How well do first-principles methods describe Ca3InP3 (Pnma)?

Density. Measurements give 3.25 g/cm³ (orthorhombic, X-ray density). Calculations give 3.27 g/cm³ with r2SCAN+rVV10, 3.32 g/cm³ with HSEsol and 3.22 g/cm³ with r²SCAN.